Calculated properties

We ran PBEsol on a Ge atom occupying an Al lattice site (Ge_Al) in V₆AlSn (space group Pm3̄, #200) (1 in 4) and found that its substitution energy is -1.0 eV.